DFT results

[r²SCAN+rVV10 with dielectric-dependent hybrid r²SCAN band edges] GaSb(110) on a cubic CuI(110) substrate (remark: not checked against measurements): E_v(GaSb) - E_v(CuI) = 1.08 eV, E_c(GaSb) - E_c(CuI) = -1.28 eV